Computed values

crystal, symmetry, method, remark, result
monoclinic Nb6C5, -, the RPA on formation and cohesion (on r2SCAN's orbitals), -, ACFDT-RPA formation energy -0.72 eV per atom; cohesive energy in the random-phase approximation 7.74 eV per atom
ordered Hg0.5Cd0.5Te0.5Se0.5, "R3m, rhombohedral", r2SCAN, -, e-ph coupling parameter for 0.05 doped holes per atom using the r²SCAN functional 0.222; logarithmic average phonon frequency ω_log at 0.05 holes per atom in r2SCAN 4.6 meV; superconducting Tc from an anisotropic r2SCAN calculation at a hole concentration of 0.05 per atom 0.0 K; r2SCAN-calculated critical temperature for superconductivity at a hole doping level of 0.05 per atom 0.0 K
Sr3In2P4, Pnnm, r2SCAN+rVV10, -, "max. principal κL (300 K, BTE, r2SCAN) 4.70 W/(m·K)"
MnMgPF, "P4/nmm, tetragonal", r2SCAN, -, ρ 3.82 g/cm3; ΔE vs. competing phases 154 meV per atom; cohesive energy 3.99 eV per atom
KCuMnSe3, P21/m, "r2SCAN, for the best-conducting or the mean polarisation", above a zero of ε1 at 0.82 eV that is too damped to count, lowest plasmon excitation energy (polarization-averaged or polarized along the best-conducting direction) 15.72 eV
ordered Hg0.5Zn0.5Te0.25S0.75, "C2, monoclinic", r2SCAN+rVV10, -, ρ 6.48 g/cm3; ΔE vs. competing phases 88 meV per atom; cohesive energy 2.57 eV per atom
PdMgF6, "Fm-3m, cubic", DD-RSH-CAM with spin-orbit coupling, -, calculated electronic band gap 8.18 eV
GaMnBaF7, "C2/c, monoclinic", r2SCAN+U, -, largest local moment 4.24 Bohr magnetons; saturation magnetic polarisation Js 0.00 T; E(lowest non-FM order) − E(FM) -6 meV per magnetic atom